First-principles data

formula & symmetry & system & theory & remark & result & experiment \\
\hline
alpha-NaFeO2-type SrHfN2 & R-3m & - & PET-MAD-S 1.6 (machine-learned potential) & - & formation enthalpy -1.6 eV per atom & - \\
(11-20) ordered In0.25Ga0.25Al0.5P surface & R3m & 3.9 Å film & DFT-PBEsol & - & theoretical E_g^dir 2.093 eV & - \\
PtPdTe4 & P21/c & neutral Pt vacancy defect (VPt), 24-atom cell, from the pure elements & DFT-PBE & doubtful: it includes the strain energy of another functional's geometry & defect formation energy 0.9 eV & - \\
ordered Mg0.4Cd0.4Hg0.2Se & C2 & - & PET-OMat-S+D3(BJ) (machine-learned potential) & - & formation enthalpy -0.7 eV per atom & - \\
(010) orthorhombic SnS surface & Pnma & 4.0 Å film & PET-OMAD-S (machine-learned potential) & - & surface energy per unit area 0.3 J/m² & - \\
C40 TaSi2 & P6422 & - & PET-OMat-S (machine-learned potential) & - & formation enthalpy -0.5 eV per atom & formation enthalpy -28.466 kcal/mol (298 K) \\
PtNiGe2 & Pmn21 & (100) surface, 7.2 Å film & MACE-MPA-0 (machine-learned potential) & - & surface energy per unit area 1.1 J/m² & - \\
ordered In0.2Ga0.8As & I-4 & - & GFN1-xTB (tight binding) & - & Voigt–Reuss–Hill shear modulus 26.97 GPa; Young's modulus (Voigt–Reuss–Hill average) 70.34 GPa; C11 90.42 GPa; C12 41.62 GPa; C13 47.22 GPa; C33 85.96 GPa & - \\